crystal	space group	functional	remark	energy relative to the F222 ordering [meV atom⁻¹]
TiNiAl4	I212121, orthorhombic	r²SCAN+rVV10	doubtful: it includes the strain energy of another functional's geometry	-66.19